{"compound": "4H-carborundum", "system": "Sc substitutional on Si paired with an interstitial O atom, 4H polytype, charge +1, spin 1, on the quasi-cubic site of Si, about C1 symmetry, nucleus: Si with 4 C at 1.83 to 1.88 Å, 1.83 Å from the atom with the most spin, mean of 2 alike", "method": "r2SCAN on HSE06 geometries", "remark": "the ground state is unsure; the isotropic part lacks core polarization", "Si-29 contact hyperfine constant [MHz]": 13.1, "anisotropic ²⁹Si hyperfine constant b (A∥ = a + 2b) [MHz]": -0.32}